Simulation summary

Sc2O3 (scandia) [R3m, No. 160], at 4 GPa by DFT (PBEsol) -> enthalpy relative to the R-3c structure 121.2 meV/atom